Calculated properties

1. chalcopyrite cadmium silicon phosphide, biaxial ε$_∥$ = +0.75%, (001) plane: LDA mean electron mass 0.34 m_e
2. calcium thiosilicate (space group No. 11): r²SCAN mean electron mass 0.64 m_e
3. Al$_4$SnSb$_2$Se (space group No. 121): SCAN (remark: doubtful) mean electron mass 0.18 m_e
4. BaTiO3 (space group Amm2), +1.8% shear strain between [001] and [010]: r²SCAN mean electron mass 0.82 m_e; vs experiment: unstrained BaTiO3 (phase not stated): electron mass 10 m_e (smallest effective mass, slightly oxygen-deficient)
5. COSe (space group No. 160), in the unit cell of COS: PBEsol+D3(BJ) (remark: doubtful) mean electron mass 1.69 m_e
6. HfMnIrSn (space group No. 216): MVS (remark: doubtful) mean electron mass 0.18 m_e
7. Al2TiO5 (space group Pnnm), at 10 GPa: r²SCAN mean electron mass 2.11 m_e
8. Cs2HgPo2 (space group C2/m): AM05 mean electron mass 0.25 m_e